HfV2O7 (Pa-3) was studied in DFT-HSE06, where its theoretical band gap equals 4.12 eV.
GeSc4STe6 (P-3m1) was studied in DFT-HSE06, where its theoretical band gap equals 0.58 eV.
Within DSH, LaYSe3 (Fdd2) is found to have a theoretical band gap of 2.93 eV.
V6AlSn (Amm2) was studied in DFT-PBEsol, where its theoretical band gap equals 0.00 eV.
Within DFT-HSE06, YGaAl2N4 (Pmm2) (+3.6% uniaxial strain along [010]) is found to have a theoretical band gap of 3.25 eV.
Ti3Au2NiInAl2 (Amm2) (on the lattice of Ti3Ir2NiInAl2) was studied in DFT-HSE06, where its theoretical band gap equals 0.00 eV.
Within DFT-PBEsol, BaPdO3 (P63mc) (-1.2% uniaxial strain along [11-20]) is found to have a theoretical band gap of 1.58 eV.
LiInF4 (Cmmm) was studied in DFT (LDA), where its theoretical band gap equals 4.27 eV.
SrCaBi2O6 (R3) (-2.25% biaxial strain in the (10-10) plane, other dimensions held) was studied in DFT-HSE06, where its theoretical band gap equals 3.55 eV.
Within DFT-HSE06, Mg5Zn2O7 (I4/mmm) (at 10 GPa) is found to have a theoretical band gap of 4.74 eV.
Sc2AlN3 (Immm) was studied in DFT-HSE06, where its theoretical band gap equals 1.57 eV.
InAl3N2As2 (Cm) was studied in DFT-PBEsol, where its theoretical band gap equals 0.00 eV.